Computed values

Crystal, Case, Functional, Remark, Result
W on Si's site near the interface of SiO2 on Si(001) (model 3), "a-SiO₂ side, 1.4 Å from interface 2, site with 4 O nearest neighbors", DFT (r2SCAN), one site in one model; one charge is only metastable; includes a wider rearrangement of the stack; the same calculation in HSE06 missed its lab check, "trap energy E_T − E_V for the 0/-1 transition, referenced to the Si valence band 1.47 eV"
V_O near the HfSiO₄/Si(001) interface, "0.7 Å into amorphous HfSiO₄ from interface 2 = lower (001) Si face against HfSiO₄, 2 Hf + 1 Si coordinated site", hybrid DFT (HSE06), one site in one model; one charge is only metastable; this method missed its lab check, "trap energy E_T − E_V for the +1/0 transition, referenced to the Si valence band -0.12 eV; separation of the Si conduction-band bottom from the +1/0 charge-state transition level, E_CBM − ε 1.25 eV; +1/0 trap level above the valence band edge of amorphous HfSiO₄ 3.20 eV; E_C − E_t (+1/0, a-HfSiO₄) 2.70 eV"
N on Si's site with added H near the interface of HfO2 on Si(001), "2.1 Å into the Si from interface 1, the upper (001) face of Si against HfO2", hybrid DFT (HSE06), one site in one model; one charge is only metastable; includes a wider rearrangement of the stack; its depth differs with its charge; this method missed its lab check, "trap energy E_T − E_V for the +1/0 transition, referenced to the Si valence band -0.18 eV"
H_i in the interfacial region of Si₂N₂O on Si(001), "1.3 Å deep in the Si from interface 2, bonds to 2 Si at charge +1 vs. 1 Si at charge -1", HISS, one site in one model; the same calculation in HSE06 missed its lab check, "trap energy E_T − E_V for the +1/0 transition, referenced to the Si valence band 1.01 eV; trap energy E_T − E_V for the 0/-1 transition, referenced to the Si valence band 1.37 eV"
F_i in the interfacial region of Si₄O₅N₂ on Si(001), "host a-Si₄O₅N₂, depth from interface 2: 0.6 Å, bonded neighbors: 1 Si at q = +1, 1 Si at q = -1", DFT (r2SCAN), one site in one model; includes a wider rearrangement of the stack; its rebonding leaves an atom further out short of a bond; the same calculation in HSE06 missed its lab check, "trap energy E_T − E_V for the +1/0 transition, referenced to the Si valence band 0.36 eV"
V_N near the Si₃N₄/Si(001) interface, "Si side of interface 2, 0.5 Å in, site bound to 3 Si", DFT (r2SCAN), one site in one model; the carrier is trapped on other atoms nearby; its rebonding leaves an atom further out short of a bond; not converged with the cell's size; the same calculation in HSE06 missed its lab check, "trap energy E_T − E_V for the 0/-1 transition, referenced to the Si valence band 0.24 eV"